First-principles data

r²SCAN+rVV10 predicts that a nanosheet of monoclinic nickel phosphorus triselenide (C2/m) (1 layer) (remark: not the ground state) has an ionization potential of 5.23 eV.
DFT-HSE06 predicts that a (11-20)-oriented trigonal MgCd2S2Te surface (P3m1) (4.2 Å film) has an ionization potential of 6.54 eV.
DFT-HSE06 predicts that a sheet of In2Po5 has an ionization potential of 4.95 eV.
r²SCAN+D3(BJ)-ATM predicts that a (110)-oriented thortveitite-type scandium pyrogermanate surface (C2/m) (5.1 Å film) has an ionization potential of 7.45 eV.
r²SCAN+D3(BJ) predicts that a nanosheet of orthorhombic ordered W0.5Mo0.5S0.5Se1.5 (Pmc2_1) (1 layer) (remark: doubtful) has an ionization potential of 5.73 eV.
DFT-r2SCAN predicts that a (010)-oriented monoclinic Cs2Cd2SPo2 surface (C2/m) (11.8 Å film) has an ionization potential of 4.66 eV.
DFT (LDA) predicts that a nanosheet of rhombohedral titanium tin platinum sulfide TiSnPtS6 (R3) (1 layer) (remark: doubtful) has an ionization potential of 6.69 eV.
DFT-r2SCAN predicts that the (100) surface of CuCd2InS4 (I-42m) (5.6 Å film) has an ionization potential of 5.06 eV.